LAK on r2SCAN geometries gives an O atom (bonded to 2 In, 1 Ga and 1 Zn; 1.85 Å from the defect) at interstitial H (charge +1; as a hydroxyl; nearest metals Zn at 2.2 Å, In at 2.6 Å, Ga at 2.7 Å, In at 2.8 Å and Ga at 2.9 Å) in InGaZnO4 in the amorphous phase (remark: such values missed their lab check; a learned potential made the glass) a ¹⁷O quadrupolar coupling constant C_Q of -3.57 MHz.